Crystal; Space group; Case; Method; Result
Ir2Si (iridium silicide); Pnma, No. 62; Mn substituting for Si (Mn_{Si}), 1 out of 8; r2SCAN meta-GGA; "near-Fermi-level density of states (DOS, window half-width ≈ 0.4 eV) 0.483 states/eV per atom; spin polarization near the Fermi level 11.90 %; net spin magnetisation per cell 3.643 Bohr magnetons; maximum local spin moment 3.467 Bohr magnetons"
Nb-Ru-Rh-Al compound NbRu2RhAl2; P4mm, No. 99; -; DFT (PBEsol); formation enthalpy -0.65 eV atom⁻¹
Ru-Rh-Co compound Ru2RhCo3; P3m1, No. 156; (11-20) face, t_film = 5.2 Å; r2SCAN meta-GGA; "near-Fermi-level density of states (DOS, window half-width ≈ 0.2 eV) 1.109 states/eV per atom; spin polarization near the Fermi level -21.15 %; maximum local spin moment 2.149 Bohr magnetons"
Ti-Cu-Al compound Ti6CuAl; P-6m2, No. 187; neutral Ti interstitial (Ti_{i}), supercell of 24 atoms; r²SCAN+D3(BJ)-ATM; near-Fermi-level density of states (DOS, window half-width ≈ 0.4 eV) 1.075 states/eV per atom